First-principles data

Task: estimate the HSE06 result for Mo₂HfN (space group Cmmm, orthorhombic) (remark: without LO-TO splitting).
Answer: highest optical phonon frequency at Γ 579 1/cm

Task: estimate the HSE06 result for Ga₂Cu₂Zr (space group I4/mmm, tetragonal) (remark: without LO-TO splitting).
Answer: highest optical phonon frequency at Γ 290 1/cm

Q: What does r2SCAN give for In₄NSbPAs (space group Cm, monoclinic) (-0.75% uniaxial strain along [010]) (remark: without LO-TO splitting)?
A: The highest optical phonon frequency at Γ is 493 1/cm.

Task: estimate the PBEsol result for ordered InAs₀.₈Sb₀.₂ (space group I4̄, tetragonal) (+1.2% shear strain between [001] and [110]) (remark: without LO-TO splitting).
Answer: highest optical phonon frequency at Γ 218 1/cm

Q: What does PBEsol give for RuCuAl2 (space group R3m) (remark: without LO-TO splitting)?
A: The highest optical phonon frequency at Γ is 355 1/cm.

Q: What does HSE06 give for ScNbIn (space group I4mm) (remark: without LO-TO splitting)?
A: The highest optical phonon frequency at Γ is 248 1/cm.

Q: What does PBEsol give for InAgLaMg (space group F4̄3m, cubic) (remark: without LO-TO splitting)?
A: The highest optical phonon frequency at Γ is 179 1/cm.

Q: What does HISS give for 4H-Ag (space group P6₃/mmc, hexagonal) (remark: without LO-TO splitting)?
A: The highest optical phonon frequency at Γ is 152 1/cm.

Task: estimate the MACE-MPA-0 (machine-learned potential) result for Fe5Al3 (space group Im-3m) (remark: without LO-TO splitting).
Answer: highest optical phonon frequency at Γ 366 1/cm

Task: estimate the HSE06 result for NiPtCo₂Mo₂ (space group P4/mmm, tetragonal) (remark: without LO-TO splitting).
Answer: highest optical phonon frequency at Γ 312 1/cm

Task: estimate the PET-MAD-S 1.6 (machine-learned potential) result for MgZnBaTe₃ (space group Cmcm, orthorhombic) (remark: without LO-TO splitting).
Answer: highest optical phonon frequency at Γ 288 1/cm

Task: estimate the PET-OMat-S (machine-learned potential) result for NiCd₅O₆ (space group C2/m, monoclinic) (remark: without LO-TO splitting).
Answer: highest optical phonon frequency at Γ 443 1/cm

Q: What does r2SCAN give for HgZn5S6 (space group C222) (remark: without LO-TO splitting)?
A: The highest optical phonon frequency at Γ is 329 1/cm.

Q: What does PET-OMAD-S (machine-learned potential) give for In₃AlAs₂Bi₂ (space group Fmm2, orthorhombic) (remark: without LO-TO splitting)?
A: The highest optical phonon frequency at Γ is 308 1/cm.

Task: estimate the PBEsol result for ScKSe₂ (space group P3̄m1, trigonal) (remark: without LO-TO splitting).
Answer: highest optical phonon frequency at Γ 284 1/cm

Task: estimate the PET-OMAD-S (machine-learned potential) result for ordered Ta₀.₅Nb₀.₅Mo (space group P4/mmm, tetragonal) (remark: without LO-TO splitting).
Answer: highest optical phonon frequency at Γ 244 1/cm

Q: What does r2SCAN give for AlCu₂Ir (space group F4̄3m, cubic) (remark: without LO-TO splitting)?
A: The highest optical phonon frequency at Γ is 313 1/cm.

Q: What does LDA give for AuAg₂ (space group I4/mmm, tetragonal) (+3% biaxial strain in the (001) plane) (remark: without LO-TO splitting)?
A: The highest optical phonon frequency at Γ is 183 1/cm.

Task: estimate the r2SCAN+D3(BJ) result for ordered Zr₀.₅Ti₀.₅Se₂ (space group P2/m, monoclinic) (-3% uniaxial strain along [010], other dimensions held) (remark: without LO-TO splitting).
Answer: highest optical phonon frequency at Γ 300 1/cm

Q: What does HSE06 give for ordered Ti₀.₅Hf₀.₅O₂ (space group I4₁/a, tetragonal) (remark: without LO-TO splitting)?
A: The highest optical phonon frequency at Γ is 801 1/cm.

Q: What does SevenNet-l3i5 (machine-learned potential) give for In₃Co₂Mn (space group Cmmm, orthorhombic) (remark: without LO-TO splitting)?
A: The highest optical phonon frequency at Γ is 228 1/cm.

Q: What does SevenNet-0 (machine-learned potential) give for YSc2GaN4 (space group Pm) (remark: without LO-TO splitting)?
A: The highest optical phonon frequency at Γ is 622 1/cm.

Q: What does r2SCAN+rVV10 give for NbZrGeS₆ (space group P3m1, trigonal) (remark: without LO-TO splitting)?
A: The highest optical phonon frequency at Γ is 391 1/cm.

Task: estimate the HSE06 result for In₂Ag₂Sb (space group P3̄m1, trigonal) (remark: without LO-TO splitting).
Answer: highest optical phonon frequency at Γ 115 1/cm